Computed values

crystal & symmetry & system & theory & remark & result \\
\hline
a 6-atom Nb cluster on bare Si(100), with buckled dimers (p(2×2)) & - & lowest heaped or upright form & r²SCAN+rVV10 & an atom lies within the surface & d$_{min}$(Nb-Nb) in the cluster 2.26 Å; min. distance to a surface silicon atom 2.51 Å; Q$_{Bader}$ of the cluster 3.46 e; net Hirshfeld spin moment of the cluster 0.2 μ_B; cluster/support interaction energy with the isolated cluster kept at its adsorbed geometry (positive for attraction) 19.07 eV \\
Si vacancy with added 2 H near the interface of SiO2 on the polar faces of 4H-SiC & - & 0.7 Å into the 4H-SiC from its (0001) silicon-face interface with SiO$_2$ (interface 1) & DFT (r2SCAN) & one site in one model; a metastable level in HSE06; the passivant doesn't stay bonded at the defect; the defect moves or rebonds away from this site; includes a wider rearrangement of the stack; its depth differs with its charge; the same calculation in HSE06 missed its lab check & +4/+3 CTL referenced to the 4H-SiC VBM 0.09 eV; +3/+2 CTL referenced to the 4H-SiC VBM 0.70 eV \\
cubic Nb & Im$\bar{3}$m, #229 & interstitial O at the 1/2⟨111⟩ 71° mixed dislocation, dislocation with b = 1/2⟨111⟩ lying along ⟨111⟩ in the (110) slip plane, defect–image distance 8.5 Å along the line & DFT (PBEsol) & the same calculation in r2SCAN missed its lab check in other metals & segregation energy to the dislocation, sign chosen so that positive means attraction 0.20 eV \\
aqueous oxidation of the Si-Sb bond of SiF3-SbH2 (a cluster model of antimony-doped silicon) by peracetic acid & - & reactants plus 3 explicit H2O, etchant conc. 1 M, multistep oxidative route & r²SCAN-D4/SMD//B3LYP-D4 & this method missed its lab check & Δ‡G at 25 °C (greatest increase from the reactants or any preceding local minimum) 32.4 kJ/mol; log10 of the Eyring rate constant per bond (s⁻¹) at 25 °C and 1 M etchant 7.1 \\
net deposition reaction 3 MoI$_4$(gas) + 13 SiCl$_4$(gas) + 8 H$_2$(gas) = Mo$_3$Si(solid) + 12 SiCl$_3$I(gas) + 16 HCl(gas) & - & - & ωB97M-V with measured sublimation enthalpies and rev-vdW-DF2's formation energy of the solid & this method missed its lab check & enthalpy change of the reaction at 298 K 3.27 eV \\
an extra Rh atom in amorphous TeO2 & - & charge 0, mean over cells' lowest sites & DD-PBE0 on r²SCAN geometries & not checked against measurements; a learned potential made the glass & solution energy relative to an isolated Rh atom -3.41 eV \\
amorphous Ga2O3 & - & one Ar atom, at one cell's lowest site, centred 2.62 Å from the nearest atom of the undisturbed glass, closest contact Ar to O 2.85 Å & PBE0-D3(BJ) on r²SCAN+rVV10 geometries & not checked against measurements; a learned potential made the glass & incorporation energy relative to the isolated gas species (negative if bound) 0.31 eV \\
Mo(110) (clean surface) & - & ordered monolayer of the alcohol C4H10O (R-OH → RO* + ½ H2, R = butyl), packing density 4.77 molecules/nm², 1 per supercell & rev-vdW-DF2 & this kind of calculation missed its lab check; such tilts were far too large & cant angle of the chains from the surface normal 40 deg \\
In-Ga-Zn oxide (amorphous, 1:3:6 metal atomic ratio) & - & O atom (neighbours Ga at 1.83 Å (which has 4 O), Zn at 1.90 Å (4 O), Zn at 2.08 Å (4 O); 2.6 Å from the defect) at an O vacancy with one H 2.5 Å away (charge -1; as H on metal; the missing O was bonded to 1 Ga and 2 Zn; the metals nearest to the vacant site are Zn at 1.3 Å, Ga at 1.7 Å, Ga at 2.8 Å, Zn at 2.9 Å and Zn at 3.4 Å) & DFT (r2SCAN) & not checked against measurements; a learned potential made the glass; metals trap two of the electrons, and in HSE06 such forms are almost never as stable as charge +1; without the cell's charged background, about 0.2 eV higher per unit of positive charge; with the core hole its sign may differ & ΔE$_B$(O 1s, initial state) with respect to the pristine-film O average -0.46 eV; initial-state ΔBE(O 1s) vs. the same atom without the defect -0.91 eV \\
oxygen-vacancy–nitrogen complex near the interface of an amorphous ZrO$_2$ film on amorphous SiO$_2$ & - & at a depth of 0.3 Å in amorphous ZrO$_2$ from interface 1 & hybrid DFT (HSE06) & one site in one model; this method missed its lab check & 14N isotropic hyperfine interaction at the main spin-bearing atom, charge state +4 31.1 MHz \\
Ge(111):H (1 H per top Ge) & - & etch step (*Ge)2GeF2 → the surface without it + GeF2(g) (GeF2 leaving; once the site has reacted with 1 HF), lateral cell size: 1.25 nm² & r²SCAN+rVV10 & the saddle covers only part of the step; the saddle may be that of another motion & Δμ$_z$ per cell (TS − initial surface, z pointing out of the surface) -0.03 e Å \\
an extra Ag atom in amorphous silicon oxycarbide with 9% C and no H & - & charge 0, mean over cells & DFT (r2SCAN) & the glass is a bond-switching model & Q$_{Bader}$(Ag) at the saddle point of the migration path 0.31 e; net spin moment at the migration saddle point 1 μ_B; nearest-neighbor distance of Ag at the transition state of migration 2.55 Å; elastic strain energy of the glass network at the migration transition state 1.90 eV \\